- reaction C2* → 2 C* on Si-terminated hexagonal MoSi2(10-11): optB88-vdW//rev-vdW-DF2 (remark: not checked against measurements) reaction energy (each species adsorbed separately) -0.54 eV
- CCH2CHCH(O)CHC(ads) → CHCH(O)CHC(ads) + CH2C(ads) on Ru(0001): r²SCAN+rVV10//rev-vdW-DF2 (remark: not checked against measurements) reaction energy (each species adsorbed separately) -0.10 eV
- Al(CH3)Br(ads) → AlBr(ads) + CH3(ads) on Mo(111): r²SCAN+rVV10//rev-vdW-DF2 (remark: this method puts whole depositions too far uphill) reaction energy (each species adsorbed separately) -0.08 eV
- amorphous Al2O3 film surface with an areal OH density of 7.2/nm², reaction O-H* + MoO2Cl2 → O-MoO2Cl* + HCl at a full inhibitor layer of 1,2,4-triazole (bound by triazole + OH* → C2H2N3* + H2O; 2.7 per nm²), 1.11 nm² supercell: rev-vdW-DF2//r²SCAN+rVV10 (remark: not checked against measurements; one patch of a glass that a learned potential made; the slab has a lower form) reaction energy (from the separated reactants to the adsorbed products) -0.41 eV, reaction energy (from the separated reactants to the separated products) -0.02 eV
- SiCl3N(CH3)2(a) → SiCl2N(CH3)2(a) + Cl(a) on the Si-terminated (111) face of NiSi2: r²SCAN+rVV10//rev-vdW-DF2 (remark: not checked against measurements) reaction energy (each species adsorbed separately) -0.94 eV
- the reaction WCl2* + H* → WCl* + HCl* on Si-terminated tetragonal WSi2(112): optB88-vdW//rev-vdW-DF2 (remark: this method puts whole depositions too far uphill) reaction energy (each species adsorbed separately) 1.47 eV
- the reaction SiF2N(CH3)2* → N(CH3)2* + SiF2* on Si-terminated C49-TiSi2(021) (axes a < c < b): rev-vdW-DF2 (remark: not checked against measurements) reaction energy (each species adsorbed separately) -0.22 eV
- OH-containing amorphous SiO2 (OH/Si molar ratio 1/6, cell composition Si36O75H6), reaction Si-O + NH3 → Si-NH2 + H-O of one molecule with one Si-O bond, one representative site, d(Si–O) = 1.61 Å, ∠Si–O–Si = 156°, attacked Si bound to 4 O, leaving O to 2 Si: r²SCAN on r²SCAN+rVV10 geometries (remark: the same calculation in r2SCAN+rVV10 missed its lab check on reaction energies; the glass is a bond-switching model) reaction energy (from the free gas and the empty glass, negative if favourable) 1.31 eV
- SiH2OCH3(a) → SiHOCH3(a) + H(a) on the Si-terminated (10-12) face of TaSi2: r²SCAN+rVV10//rev-vdW-DF2 (remark: not checked against measurements; the surface itself rearranges) reaction energy (each species adsorbed separately) -0.14 eV
- reaction C2H4* → CH2CH* + H* on Ru/Si-terminated CsCl-type RuSi(110): optB88-vdW//rev-vdW-DF2 (remark: not checked against measurements) reaction energy (each species adsorbed separately) 0.39 eV
- CH3NCH* → CH3NC* + H* on Cu(111): optB88-vdW//rev-vdW-DF2 (remark: not checked against measurements) reaction energy (each species adsorbed separately) 0.12 eV
- Al(CH3)2F(a) → Al(CH3)2(a) + F(a) on RhAl(110)-Al/Rh: RPBE//rev-vdW-DF2 (remark: this method puts whole depositions too far uphill) reaction energy (each species adsorbed separately) 0.71 eV